| crystal | system | method | remark | result |
|---|---|---|---|---|
| CH3CH2I* → CH2CH2I* + H* on Mo(110) precovered with 10.7 CO/nm² | A = 1.12 nm² | optB88-vdW//rev-vdW-DF2 | not checked against measurements | reaction energy (each species adsorbed separately) 1.05 eV |
| the reaction HfCp2Cl2* → HfCpCl2* + (Cp)* on Hf/N-terminated HfN(100) | - | rev-vdW-DF2 | this method puts whole depositions too far uphill | reaction energy (each species adsorbed separately) -1.51 eV |
| otherwise clean GaAs(110) surface | reaction CH3* → CH2* + H* (decomposition of an adsorbed fragment; the group's H moves to a surface Ga atom that is two bonds from its site, and its C atom bonds to a surface As atom that is bonded to its site) at two bonded surface atoms (Ga-CH3 and As-H), surface supercell of 1.35 nm² | HSE06-D3(BJ)//r²SCAN+rVV10 | not checked against measurements | reaction energy 1.31 eV |
| step in which adsorbed RuCl2 and adsorbed H react to give adsorbed RuCl and adsorbed HCl on Al/Ru-terminated RuAl(110) | - | r²SCAN+rVV10//rev-vdW-DF2 | this method puts whole depositions too far uphill; the slab's lower magnetic state isn't used | reaction energy (each species adsorbed separately) 1.62 eV |
| reaction PtF6* + B* → PtF5* + BF* on the Pt(111) surface | - | r²SCAN+rVV10//rev-vdW-DF2 | this method puts whole depositions too far uphill | reaction energy (each species adsorbed separately) -2.97 eV |
| mono-H-terminated Ge(111), one H per top-layer Ge | etch step (*Ge)GeI3 → *GeI + GeI2(g) (GeI2 leaving; once the site has reacted with 2 HI), cell area 1.25 nm² | HSE06-D3(BJ)//r²SCAN+rVV10 | not checked against measurements | reaction energy (to the adsorbed products, before desorption) 0.23 eV |
| β-Si3N4(0001) terminated with 6.0 OH/nm² and 6.0 NH/nm² | etch step (*N)2(*NH)SiF + HF(g) + NH3(g) → (*N)2SiF2···*NH2 + NH3(g) (HF adding across the Si-N back bond (to *NH), with NH3 as the proton's relay), cell area 1.50 nm² | ωB97M-V//r²SCAN+rVV10 with a CCSD(T) cluster correction | not checked against measurements; the surface is metastable, as it has a lower form | reaction energy (from the separated reactants to the separated products) 0.36 eV; reaction energy (from the separated reactants to the adsorbed products, before desorption) -0.38 eV; desorption energy of the gaseous product 0.74 eV |
| HCOOH* → HCOO* + H* on EtCp-precovered Ru(10-15) (1.8 EtCp/nm²) | A = 1.69 nm² | optB88-vdW//rev-vdW-DF2 | not checked against measurements; an adsorbed state may be short-lived | reaction energy (each species adsorbed separately) -1.37 eV |
| cyclo[C(CH3)(SiH3)CHCHCHCH]* dissociating to (MeCp)* + SiH3* on the silicon-terminated ZrSi2(021) surface (axes c < a < b) | - | r²SCAN+rVV10//rev-vdW-DF2 | not checked against measurements | reaction energy (each species adsorbed separately) -1.12 eV |
| SiH3Cl* → SiH2Cl* + H* over Ni/Si-terminated NiSi(111) carrying 1.9 dmap/nm² | 1.54 nm² cell, dmap: 1-dimethylamino-2-propoxide | rev-vdW-DF2 | not checked against measurements; the layer rearranges into a lower form than its reference; the layer has a lower arrangement that the search missed | reaction energy (each species adsorbed separately) -0.90 eV |
| Ni–ring bond cleavage on Al-terminated Ni2Al3(10-11) (Ni(cyclo[CCHCHCHCH])(NO)* → Ni(NO)* + cyclo[CCHCHCHCH]*) | - | optB88-vdW//rev-vdW-DF2 | this method puts whole depositions too far uphill; a ligand is bound by another atom than usual | reaction energy (each species adsorbed separately) -0.55 eV |
| adsorbate-free MgO(100) | ligand transfer O* + POCl3 → O-POCl2* + Cl*, which hands Cl to a top Mg atom (originally bonded to 5 O), cell area 1.41 nm² | r²SCAN+rVV10 | not checked against measurements | reaction energy (from the separated reactants to the product) -1.74 eV |
| amorphous As2Se3 | reaction Se-Se + H2 → Se-H + H-Se of one molecule with one Se-Se bond, at one 2.37 Å bond picked for a low transition state, with the attacked Se bonded to 1 Se and 1 As, and the leaving Se to 1 Se and 1 As at an angle of 86° to the bond | r²SCAN+rVV10 | this method missed its lab check on reaction energies; a learned potential made the glass | reaction energy (from the free gas and the empty glass, negative if favourable) 0.06 eV |
| the reaction TiCpCl* → Ti(Cp)* + Cl* on Si/Ti-terminated Ti5Si3(0001) | - | rev-vdW-DF2 | this method puts whole depositions too far uphill; the program warned about an electronic state | reaction energy (each species adsorbed separately) -0.61 eV |
| reaction Al(hfac)Cl* → AlCl* + hfac* on Al/Cu-terminated η2-CuAl(001) (axes b < c < a) | hfac: hexafluoroacetylacetonate | rev-vdW-DF2 | this method puts whole depositions too far uphill | reaction energy (each species adsorbed separately) 1.02 eV |
| the reaction NH2* + O* → NH* + OH* on Si/Ti-terminated C54-TiSi2(131) (axes a < b < c) | - | optB88-vdW//rev-vdW-DF2 | not checked against measurements | reaction energy (each species adsorbed separately) 0.24 eV |
| SiClI3* dissociation to SiI3* + Cl* on the CoSi2(110) surface exposing both Co and Si | - | rev-vdW-DF2 | not checked against measurements | reaction energy (each species adsorbed separately) -1.12 eV |
| (100) surface of Si0.5Ge0.5 in the 2×1 reconstruction with one F at each end of every dimer | etch step (*Si)GeF3 + HF(g) → *SiH + GeF4(g) (HF breaking the last Ge-Si back bond; once the site has reacted with 2 F2), at the Ge that starts bonded to F at 1.70, F at 1.76, F at 1.76, F at 2.27 and Si at 2.37 Å, whose 2.37 Å bond breaks, 1.22 nm² cell | HSE06-D3(BJ)//r²SCAN+rVV10 | not checked against measurements; may include the relief of strain in an etched pit; one random arrangement of the alloy; other bonds change too | reaction energy (from the separated reactants to the separated products) 0.19 eV; reaction energy (from the separated reactants to the adsorbed products, before desorption) -0.26 eV; desorption energy of the gaseous product 0.44 eV |
| the reaction Ir(MeCp)(cod)* → Ir(cyclo[C(CH2)CHCHCHCH])(cod)* + H* on Ir(100) | cod: 1,5-cyclooctadiene | rev-vdW-DF2 | this method puts whole depositions too far uphill; an adsorbate's ring lies on the surface, and has nearly left its metal | reaction energy (each species adsorbed separately) -3.54 eV |
| 5-fold site of α-AlF3(01-12) | ligand transfer F* + Si(CH3)3(NMe2) → NMe2* + SiF(CH3)3, which hands NMe2 to a top Al atom (originally bonded to 5 F), cell area 1.92 nm² | HSE06-D3(BJ)//r²SCAN+rVV10 | not checked against measurements; the product has a lower form | reaction energy (from the separated reactants to the separated products) 1.07 eV; desorption energy of the gaseous product 1.56 eV |
| the reaction TaH3(cyclo[CCHCHCHCH])(Cp)* → TaH3(Cp)* + cyclo[CCHCHCHCH]* on N-terminated ε-TaN(10-11) | - | r²SCAN+rVV10//rev-vdW-DF2 | this method puts whole depositions too far uphill; an adsorbate's ring lies on the surface, and has nearly left its metal | reaction energy (each species adsorbed separately) -0.27 eV |
| reaction Al(N(CH3)2)(EtCp)* → Al(N(CH3)2)* + (EtCp)* on Al-terminated NiAl(100) | - | RPBE//rev-vdW-DF2 | this method puts whole depositions too far uphill; an adsorbate's ring lies on the surface, and has nearly left its metal | reaction energy (each species adsorbed separately) -0.75 eV |
| organosilicate glass (SiCOH) with one methyl group to each Si (modelled as Si22C22O33H66) | reaction Si-CH3 + H2S → Si-SH + CH4 of one molecule with one Si-CH3 bond, at one 1.84 Å bond picked as typical, with the attacked Si bonded to O at 1.62, O at 1.63, O at 1.63 and C at 1.84 Å, and the leaving C to 3 H and 1 Si at angles of 111°, 111° and 111° to the bond | r²SCAN+rVV10 | this method missed its lab check on reaction energies; the glass is a bond-switching model | reaction energy (from the free gas and the empty glass, with the by-product removed to the gas, negative if favourable) -0.66 eV |
| bare β-Mo2N(001) | etch step NF3(g) → 3 F (each on 1 Mo) + N (on 5 Mo) (NF3 breaking its N-F bond), 1.44 nm² cell | r²SCAN+rVV10 | not checked against measurements; its electronic state is in doubt; r2SCAN+rVV10's magnetism here may be an artefact; the surface is metastable, as it has a lower form | reaction energy (from the separated reactants to the product) -11.66 eV |